{"compound": "hexagonal ZrRhSn", "space_group": "P-62c", "system": "at the r2SCAN equilibrium geometry", "method": "DFT (PBEsol)", "ballistic-limit conductance per cross-sectional area, current crossing the (0001) plane [×10¹⁵ S/m²]": 0.367, "ballistic-limit conductance per cross-sectional area, current crossing the (10-10) plane [×10¹⁵ S/m²]": 0.111, "ballistic-limit conductance per cross-sectional area, current crossing the (11-20) plane [×10¹⁵ S/m²]": 0.113, "ballistic-limit conductance per cross-sectional area, current crossing the (10-11) plane [×10¹⁵ S/m²]": 0.252}
{"compound": "the gas-phase ion-pair formation e⁻ + Sb(vinyl) → Sb⁻ + C2H3⁺ + e⁻", "method": "CCSD(T)//ωB97X-D3(BJ)", "remark": "not checked against measurements", "thermochemical reaction threshold ΔE(0 K) [eV]": 10.02}
{"compound": "isolated neutral Ga–Kr atom pair", "system": "head-on approach along the lowest potential curve found, at the stated c.m. energy", "method": "scalar-relativistic PBE0", "remark": "not checked against measurements", "distance of closest approach r_0 at E = 1000 eV [angstrom]": 0.603, "distance of closest approach r_0 at E = 3000 eV [angstrom]": 0.4186}
{"compound": "amorphous SiO2 with a surface Si-CH3 density of 4.1 nm⁻²", "system": "C atom (in C11H20O2; bonded to H and 2 C) of reacted 2,2,6,6-tetramethyl-3,5-heptanedione (enol) (turned into C12H23O2 (with CH3 from the slab, on Si)), θ = 0.34 nm⁻²", "method": "r²SCAN ΔSCF on r²SCAN+rVV10 geometries", "remark": "its lab check passed, but had no case like this; one small patch, and a learned potential made the glass; other products may be lower", "C 1s XPS peak position on a binding-energy scale zeroed at the adsorbate-free surface's vacuum level and calibrated with one measured line [eV]": 288.46}
{"compound": "Pt substituting for one Mo atom at a depth of 4.4 Å in Mo(110)", "method": "BEEF-vdW on rescaled rev-vdW-DF2 geometries", "remark": "the same calculation in rev-vdW-DF2 missed its lab check on pure metals", "Pt_Mo defect formation energy with chemical potentials from solid Pt and solid Mo [eV]": 0.39}
{"compound": "clean silicon (001) 2×1 surface under an equibiaxial in-plane strain of −1.5%", "system": "reaction Al (adatom) + Si (top layer) → Al (top layer) + Si (adatom) (an adatom's exchange into the top layer), slab model with a 2.29 nm² lateral cell", "method": "r²SCAN+rVV10", "remark": "not checked against measurements", "reaction energy [eV]": 0.45, "ΔE_rxn, product at the best site found [eV]": 0.07}
{"compound": "reaction Ru(PhEt)* + O* → Ru* + cyclo[C(CH2CH3)CH(O)CHCHCHCH]* on Ru(10-15)", "system": "PhEt: ethylbenzene", "method": "RPBE//rev-vdW-DF2", "remark": "this method puts whole depositions too far uphill", "surface reaction energy ΔE, each adsorbate in its own cell [eV]": 1.86}
{"compound": "amorphous WO3 slab with a surface OH density of 4.1 per nm², modeling the native oxide on tungsten", "system": "reaction O-H* + Ru(tmm)(CO)3 → O-Ru(CO)3(tmm·H)* (Ru(tmm)(CO)3 = tricarbonyl(trimethylenemethane)ruthenium), 1.46 nm² of surface per supercell", "method": "r²SCAN+rVV10", "remark": "not checked against measurements; one patch of a glass that a learned potential made", "energy change of reaction from isolated reactants to adsorbed products [eV]": -1.11}
{"compound": "aqueous Si(NH2)3-N(CH3)2 + HF reaction (Si–N cleavage, SiCN cluster model)", "system": "3 additional explicit water molecules, 1 M etchant, associative mechanism", "method": "ωB97M-V/C-PCM//B3LYP-D4", "remark": "this method missed its lab check", "Gibbs free energy of association of the separated reactants into the reactant complex at 25 °C [kJ mol⁻¹]": -13.7, "ΔG of TS1 for Si-F bond formation at 25 °C with respect to the separate reactants [kJ mol⁻¹]": 8.8, "ΔG(separated reactants → intermediate adduct) at 25 °C [kJ mol⁻¹]": -37.0, "ΔG_TS2 relative to the free reactants (Si-N breaking, T = 25 °C) [kJ mol⁻¹]": -31.5, "ΔG_PC relative to isolated reactants (T = 25 °C) [kJ mol⁻¹]": -90.1}
{"compound": "a-Al2O3 with a surface OH coverage of 7.2 per nm²", "system": "MoOF4 adsorbed on a full inhibitor layer of aniline (bound by aniline + OH* → C6H6N* + H2O; 4.5 per nm²), 1.11 nm² of surface per supercell", "method": "transition-state theory on optB88-vdW//r²SCAN+rVV10", "remark": "not checked against measurements; one patch of a glass that a learned potential made; the slab has a lower form; with estimated vibrations", "lg(k_des/s⁻¹), molecular desorption, T = 250 °C": 12.1, "lg(k_des/s⁻¹), molecular desorption, T = 400 °C": 12.9}
{"compound": "clean amorphous InGaZnO4 surface", "system": "surface In atom (bonded to 3 O, and to C of the adsorbate; 0.5 Å below the adsorbate-free surface's top heavy atom) beside reacted ZnMe2 (split into CH3Zn (on O) and CH3 (on In)), θ = 0.86 nm⁻²", "method": "PBEsol ΔSCF on r²SCAN+rVV10 geometries", "remark": "its lab check passed, but had no case like this; one small patch, and a learned potential made the glass; its calibration, in a metal, may not carry over; other products may be lower", "In 3d5/2 XPS peak position on a binding-energy scale zeroed at the adsorbate-free surface's vacuum level and calibrated with one measured line [eV]": 450.17}
{"compound": "gaseous RhI2⁻", "system": "triplet, anion of: rhodium diiodide", "method": "ωB97M-V//ωB97X-D3(BJ)", "remark": "the singlet is spin-contaminated, so the true gap is probably about twice this", "E_el(S = 0) − E_el(S = 1) [eV]": 0.39}
{"compound": "aqueous half-reaction [Fe(CN)(H2O)5]²⁺ + e⁻ ⇌ [Fe(CN)(H2O)5]⁺", "system": "ligand, in any protonation state: cyanide", "method": "ωB97M-V/SMD//B3LYP-D4 with 12 explicit outer waters", "remark": "the method's mean absolute error on like measurements is 0.19 V; a structure keeps a stray imaginary mode", "E° vs SHE [V]": 0.92}
{"compound": "a-InGaZnO (In:Ga:Zn = 2:1:1)", "system": "In atom (bonded to 5 O; 2.50 Å from the defect) at interstitial H (charge -1; as H on metal; nearest metals Zn at 1.7 Å, Zn at 1.7 Å, In at 2.5 Å, Ga at 3.0 Å and Zn at 3.2 Å)", "method": "r2SCAN meta-GGA", "remark": "such values missed their lab check, which had only other elements; a learned potential made the glass; usually not the lowest form at this charge", "¹¹⁵In NMR quadrupolar coupling parameter C_Q [MHz]": 159, "electric field gradient asymmetry parameter": 0.05}
{"compound": "V_O–N complex near the a-Al2O3/a-InGaZnO4 interface", "system": "a-Al2O3 side of interface 1, d = 0.6 Å", "method": "HISS", "remark": "one site in one model; a metastable level in HSE06; the glass itself may hold the carrier; includes a wider rearrangement of the stack; its depth differs with its charge; the same calculation in HSE06 missed its lab check", "(+2/+1) charge transition level above the VBM of amorphous InGaZnO4 [eV]": 2.64}
{"compound": "Rh(cyclo[CCHCHCHCH])(CO)2 adsorbed on Rh(111) precovered with 5.7 CO per nm²", "system": "1.57 nm² cell", "method": "RPBE//rev-vdW-DF2", "remark": "the same calculation in rev-vdW-DF2 missed its lab check on clean surfaces; a ligand is bound by another atom than usual", "shift in adsorption energy vs. the clean surface (positive if weaker) [eV]": 0.76}
{"compound": "gaseous Mo(O)H2⁻", "system": "doublet, anion of: dihydridooxomolybdenum", "method": "ωB97X-D3(BJ)", "remark": "a ground state's spin is unsure", "harmonic frequency ω_1 (of 6 modes, lowest first) [1/cm]": 362, "harmonic frequency ω_2 (of 6 modes, lowest first) [1/cm]": 523, "harmonic frequency ω_3 (of 6 modes, lowest first) [1/cm]": 668, "harmonic frequency ω_4 (of 6 modes, lowest first) [1/cm]": 1011, "harmonic frequency ω_5 (of 6 modes, lowest first) [1/cm]": 1622, "harmonic frequency ω_6 (of 6 modes, lowest first) [1/cm]": 1626}
{"compound": "(10-10) surface of AlN with one OH group bound to each outermost aluminum atom and one hydrogen atom to each outermost nitrogen atom", "system": "Cl atom (no bond to the surface; accepting an H bond from N, accepting 2 H bonds from O) of reacted HCl (split into Cl (with no bond to the surface) and H (on O)), θ = 1.08 nm⁻²", "method": "PBEsol ΔSCF on r²SCAN+rVV10 geometries", "remark": "its lab check passed, but had no case like this; the surface is metastable, as it has a lower form; other products may be lower", "Cl 2p3/2 XPS peak position on a binding-energy scale zeroed at the adsorbate-free surface's vacuum level and calibrated with one measured line [eV]": 202.68}
{"compound": "2×1-reconstructed (100) face of silicon with one hydrogen atom chemisorbed on every dimer atom", "system": "band of the rock of CH2 bonded to C and N (mixed with the rock of CH3 bonded to C; one mode per cell) at the reacting site after the step Si-H* + Hf(NEtMe)4 → Si-NEtMe* + HfH(NEtMe)3, computational cell 1.2 nm² in area", "method": "DFT (PBEsol)", "remark": "the product may have lower forms", "ω_harm [1/cm]": 761}
{"compound": "bare TiN(100)", "system": "ordered monolayer of the alkyne C6H10 (R-C≡CH → RCC* + ½ H2, R = butyl), 3.2 molecules per nm², 2 per cell", "method": "r²SCAN+rVV10 on rev-vdW-DF2 geometries", "remark": "this kind of calculation missed its lab check; such changes were mostly too negative", "work-function modification Δϕ due to the coating [eV]": 0.89}
{"compound": "electron-impact ion-pair formation from gas-phase GaH3(AsH3) giving GaH2(AsH3)⁺ and H⁻", "method": "ωB97M-V//ωB97X-D3(BJ)", "remark": "not checked against measurements", "thermochemical reaction threshold ΔE(0 K) [eV]": 8.61}
{"compound": "zinc-blende SiGe", "space_group": "F-43m", "system": "B on Si's site next to a vacancy of Si, an ordered alloy, charge -1, spin 1, about Cs symmetry, nucleus: Si with 4 Ge at 2.40 to 2.41 Å, 9.67 Å from the atom with the most spin, mean of 2 alike", "method": "PBEsol on HSE06 geometries", "spin-up minus spin-down electron count in the atom's Voronoi cell [electrons]": 0.018}
{"compound": "initially bare bixbyite In2O3(111), after replacing 3.4 O per nm² by S", "system": "reaction O(surface) + H2S(g) → S(surface) + H2O(g), 1.78 nm² cell", "method": "HSE06//r²SCAN+rVV10", "remark": "not checked against measurements", "mean differential reaction energy over the range from zero to this coverage [eV]": -1.30, "average reaction energy from 1.7 per nm² to this coverage [eV]": -1.19}
{"compound": "cubic IrAl", "space_group": "Pm-3m", "system": "magnesium on an aluminum site at an antiphase domain boundary lying on (110), shift vector 1/2[1-11], laterally offset from the ideal fault structure", "method": "r2SCAN meta-GGA", "Bader charge of Mg at the site nearest the fault plane [e]": 1.62, "nearest-neighbour distance of Mg at the site closest to the fault plane [angstrom]": 2.628, "magnesium Bader net charge away from the fault (bulk-like site) [e]": 1.64, "shortest interatomic distance to Mg at a site far from the fault [angstrom]": 2.632, "relaxation volume far from the fault [Å^3]": 1.0}
{"compound": "Ge(100)-(2×1), with one Cl on each dimer atom", "system": "etch step (*Ge)GeCl3 + Cl2(g) → *GeCl + GeCl4(g) (Cl2 breaking the last Ge-Ge back bond; once the site has reacted with 2 Cl2), 1.28 nm² cell", "method": "r²SCAN+rVV10", "remark": "not checked against measurements; includes the strain of a crowded layer", "reaction energy at infinite separation of both reactants and products [eV]": -3.10}
{"compound": "orthorhombic Si2N2O", "space_group": "Cmc2_1", "system": "iron substituting for silicon (Fe_Si), charge -2, spin 2, about C1 symmetry, nucleus: Fe with 1 O at 1.88 Å and 3 N at 1.98 Å, part of the defect and with the most spin", "method": "r²SCAN on HSE06 geometries", "remark": "transition-metal guests' couplings missed their lab check; the orbital term is left out, and may be large", "isotropic component of the ⁵⁷Fe A tensor [MHz]": -12.9, "⁵⁷Fe dipolar hyperfine parameter A_dip (A∥ = A_iso + 2A_dip) [MHz]": 5.12}
{"compound": "Ge-doped m-HfO2 (P21/c), 25 cat% Ge", "system": "zero external stress, random alloy modelled by one Hf24Ge8O64 SQS", "method": "DFT-LDA", "remark": "not checked against measurements; the monoclinic phase is strongly distorted", "tr(ε_∞)/3": 4.93}
{"compound": "a free-standing (010) film of 6 cation layers cut from monoclinic (P21/c) Hf0.5Zr0.5O2", "system": "Hf and Zr in alternate planes, at -3% biaxial strain, bare", "method": "HSE06 on r²SCAN+rVV10 geometries", "remark": "not checked against measurements", "surface energy σ (mean of both faces, relative to the equally strained crystal) [J/m2]": 1.32, "excess energy over the strain-free bulk monoclinic polymorph (P21/c) [meV per cation]": 409.2, "relative energy of the identically strained bulk counterpart (unstrained monoclinic P21/c bulk taken as zero) [meV per cation]": 65.7, "magnitude of the vacuum-level offset between the two faces [eV]": 0.04}
{"compound": "a-InGaZnO (In:Ga:Zn = 1:2:1)", "system": "O atom (bonded to 2 In and 1 Ga; 3.82 Å from the defect) at an O vacancy holding one H (charge -1; as H on metal; the missing O was bonded to 1 In and 2 Ga; nearest metals Ga at 1.9 Å, In at 2.5 Å, Ga at 2.7 Å, In at 3.0 Å and In at 3.6 Å)", "method": "LAK on r²SCAN geometries", "remark": "such values missed their lab check; a learned potential made the glass; metals trap two of the electrons, and in HSE06 such forms are almost never as stable as charge +1; includes a lasting rearrangement of the glass", "nuclear quadrupole coupling constant C_Q of ¹⁷O [MHz]": 4.90}
{"compound": "amorphous HfO2 with 6.7 OH per nm²", "system": "reaction O-H* + Hf(NMe2)4 → O-Hf(NMe2)3* + HNMe2 (Hf(NMe2)4 = tetrakis(dimethylamido)hafnium) at a full inhibitor layer of 3-hexyne (bound by hexyne + H* → C6H11*; 2.5 per nm²), less one molecule per cell,, 1.19 nm² cell", "method": "ωB97M-V//r²SCAN+rVV10", "remark": "not checked against measurements; one patch of a glass that a learned potential made", "transition-state energy relative to the separated reactants [eV]": -0.93, "reaction barrier from the adsorbed state [eV]": 0.25, "shift of the transition-state energy by the inhibitor, inhibited less uninhibited surface, each at its best site [eV]": 1.19, "energy change of reaction from isolated reactants to adsorbed products [eV]": -2.12, "reaction energy including product desorption, relative to the separated reactants [eV]": -1.61}
{"compound": "gaseous HOI", "system": "name: hypoiodous acid", "method": "ωB97M-V//ωB97X-D3(BJ)", "ΔE for cation relaxation from the neutral equilibrium structure [eV]": -0.10, "E(anion//anion) − E(anion//neutral) [eV]": -1.00}
{"compound": "hexagonal NbSi2", "space_group": "P6_422", "system": "(11-21)-oriented surface, outer planes as cut: NbSi/Si/NbSi2/NbSi at depths of 0.0/0.1/0.4/0.8 Å", "method": "RPBE//rev-vdW-DF2", "remark": "not checked against measurements", "surface energy σ [J/m2]": 1.78}